Computed values

an O vacancy with added F near the interface of amorphous SiO2 on amorphous InGaZnO4 (model 2) (3.4 Å into the amorphous InGaZnO4 from interface 2) was studied in DFT (r2SCAN) (remark: one site in one model; includes a wider rearrangement of the stack; a lower structure may be missing; not checked against measurements), where its Eb (positive if bound) vs. interstitial F 7.0 Å into amorphous InGaZnO4, EF at the valence band maximum of amorphous InGaZnO4 equals 2.49 eV.